We ran ωB97X-D3(BJ) on gaseous MgBr(NH2)⁻ (doublet, anion of: amidobromomagnesium) and found that its Hirshfeld charge q(Mg) is -0.01 e, its Hirshfeld charge q(Br) is -0.52 e, its Hirshfeld group charge q(NH2) of the amido ligand is -0.46 e, its Hirshfeld spin density on Mg is 0.88, its Hirshfeld spin density on Br is 0.06 and its Hirshfeld spin population of the amido group is 0.06. We ran rev-vdW-DF2 on the reaction CH3CH(CH3)NCCH2* → CH3CH(CH3)N* + CH2C* on Al/Ni-terminated NiAl(110) and found that its length of the breaking C-N bond in the transition state is 1.92 Å, its TS imaginary mode frequency with a frozen slab (absolute value) is 450 1/cm, its net Bader charge of the adsorbate at the transition state is -1.77 e and its ZPE correction to the forward barrier is -0.07 eV. We ran PBEsol on a V_{Zr} center in zirconium trialuminide (Al3Zr) (Pm-3m, no. 221) (remark: the same calculation in r2SCAN missed its lab check on diffusion in compounds) and found that its migration energy ΔE_m is 3.40 eV and its activation enthalpy of diffusion, ΔH_f + ΔH_m, at stoichiometry and 300 °C is 4.16 eV. We ran HSE06 on an As_{N} center in beta-trisilicon tetranitride (on the N site with 3 Si neighbours at a mean 1.74 Å, net spin 1 μB at charge -1 and 0 μB at charge -2, in a metastable form at charge -1) (remark: one charge is never the lowest (negative U); such values missed their lab check) and found that its emission linewidth at 0 K for electron capture by the -1 charge state is 0.57 eV and its photoluminescence linewidth at 0 K for recombination of a valence-band hole with the defect in charge state -2 is 0.49 eV. When gaseous ZrCp2Cl2⁺ (doublet, cation of: dichlorobis(cyclopentadienyl)zirconium) is calculated with ωB97X-D3(BJ), the highest Hirshfeld spin population on one cyclopentadienyl ligand is 0.58 and the Hirshfeld N_α − N_β for each Cl atom is 0.04. When a free-standing (100) film of 8 cation layers cut from tetragonal (P42/nmc) Hf0.5Zr0.5O2 (indexed on a 3.6 × 3.6 × 5.2 Å cell, Hf and Zr in alternate planes, with 3 × (O replaced by 2 F) on each face per 37 Å² cell) is calculated with r²SCAN+rVV10 (remark: not checked against measurements; it may have no barrier to the lower form; only metastable; the k-mesh can miss a band edge), the ionisation potential referenced to the higher of the two faces' vacuum levels is 9.84 eV, the ionisation potential referenced to the lower of the two faces' vacuum levels is 9.18 eV, the higher-vacuum-level-side electron affinity is 5.19 eV, the electron affinity of the surface with the lower vacuum level is 4.54 eV and the theoretical E_gap (counting any surface states) is 4.65 eV. When the cyclo[C(CH2)CHCHCHCH] surface species on rhodium (111) is calculated with detailed balance with unit sticking on RPBE//rev-vdW-DF2 (remark: the same calculation in rev-vdW-DF2 missed its lab check on binding energies), the log10(k_des/s⁻¹) at 200 °C is -1.5, the log10(k_des/s⁻¹) at 300 °C is 2.0 and the log10(k_des/s⁻¹) at 400 °C is 4.4. We ran PBEsol ΔSCF on r²SCAN geometries on a Zr atom (bonded to 6 O at 2.10 to 2.41 Å and 1 C at 2.17 Å; bonded to the added C; 2.7 Å into the orthorhombic Hf0.5Zr0.5O2 from the electrode's outer plane that the polarization points away from) at C on O's site (1.4 Å outside the electrode's outer plane that the polarization points away from) in a stack of TiN(111)/o-Hf0.5Zr0.5O2/TiN(111) capacitor with 5.6 excess O atoms/nm² (remark: atoms' shifts narrowly missed their lab check; one small model of the interface; the oxide has a head-to-head domain wall; without the defect, a final state screened by an electron from the metal, up to 1 eV under the poorly screened one; a final state screened by an electron from the metal, up to 1 eV under the poorly screened one) and found that its ΔE_B(Zr 3d) relative to the same atom in the defect-free system is -0.70 eV, its initial-state Zr 3d binding energy shift relative to the same atom in the defect-free structure is -0.79 eV and its Zr 3d ΔBE, final-state part (with defect minus without, same atom) is 0.09 eV. We ran PBE0-D3(BJ)/SMD//B3LYP-D4 with 12 explicit outer waters on the complexation equilibrium [Ba(H2O)9]²⁺ + C2O4²⁻ ⇌ [Ba(C2O4)(H2O)8] + H2O in water (ligand, in any protonation state: oxalate) (remark: the same calculation in ωB97M-V/SMD missed its lab check; the method's mean absolute error on like measurements is 2.2 log units) and found that its log10 of the complex formation constant at 25 °C is 3.2. We ran r²SCAN+rVV10 on MeSO3H adsorbed on Si(100)-(2×1), with one H on each dimer atom (coverage 0.85 per nm², intact) and found that its smallest interatomic distance between non-bonded adsorbate H and surface H atoms is 1.67 Å, its largest change in S–O bond distance upon adsorption is 0.014 Å and its largest change in O–H bond distance upon adsorption is 0.012 Å. We ran r2SCAN on the H_{i}–Si_{Ga} complex in cubic gallium(III) arsenide (charge 0, atom: As with 3 Ga at 2.46 Å and 1 Si at 2.80 Å, 2.8 Å from the defect) and found that its ground-state Bader charge of As is -0.64 e and its defect-induced change in the Bader charge on arsenic is 0.03 e. We ran HSE06 on substitutional La at the Hf site in amorphous HfO2 between two Pt(111) electrodes (2.6 Å from the electrode's outer plane at interface 1, at a site bonded to 6 O, 9.9×10¹³ per cm²) (remark: one site in one model; includes another atom's leaving its site; includes a wider rearrangement of the stack; another form of the defect shifts it differently; run without spin; only its sign was checked against measurements) and found that its ΔΦ_B,n (> 0 when the effective work function increases) is -0.01 eV.